Calculated properties

F-substituted a-HfO₂ that started with 6.7 OH per nm², with 3.3 F per nm² replacing OH, recoil ejection of F from the surface, 9.932 eV F recoil perpendicular to and away from the surface, site 1.93 Å below the outermost atom, 2 F–Hf surface bonds, cell area 1.19 nm², 0 K, one run; r2SCAN molecular dynamics (remark: the fragment may still share charge with the slab where its flight was stopped; a learned potential made the glass); potential energy gain after 48.13 fs 6.70 eV; potential energy gain after 58.63 fs 7.08 eV; potential energy gain after 69.13 fs 7.29 eV
clean Cu(110) surface after addition of 16.7 N/nm², recoil ejection of N from the surface, 6.146 eV N recoil perpendicular to and away from the surface, site 0.05 Å below the outermost atom, 4 N–Cu surface bonds, cell area 0.72 nm², 0 K, one run; r2SCAN molecular dynamics; potential energy gain after 102.19 fs 5.67 eV